Q: What does r²SCAN ΔSCF on r²SCAN+rVV10 geometries give for a surface Zn atom (bonded to 3 O, and to O of the adsorbate; 1.6 Å below the adsorbate-free surface's top heavy atom) beside reacted acetic acid (split into C2H3O2 (on In and Zn) and H (on O)) on bare a-InGaZnO4 (adsorbate coverage of 0.86 per nm²) (remark: its lab check passed, but had no case like this; one small patch, and a learned potential made the glass; other products may be lower)?
A: The core-level Zn 2p3/2 binding-energy shift (relative to the substrate's own line) is 0.54 eV, the initial-state part of the Zn 2p3/2 shift (relative to the substrate's own line) is 0.29 eV and the final-state (screening) part of the Zn 2p3/2 shift (relative to the substrate's own line) is 0.25 eV.